Calculated properties

compound & system & theory & remark & relative Gibbs energy of TS2 (hydrogen transfer, 25 °C, separated reactants as zero) [kJ/mol] \\
\hline
silicon nitride wet-etch step in which water, aided by NH₃, cleaves the Si-N bond of the model cluster Si(NH₂)(OH)₂-NH₂ in aqueous solution & 3 further explicit waters, etchant at 1 mol/L, associative path & PBE0-D3(BJ)/SMD//B3LYP-D4 & this method missed its lab check; in ωB97M-V/SMD it lies below a neighboring minimum, so is no barrier from that side & 10.2 \\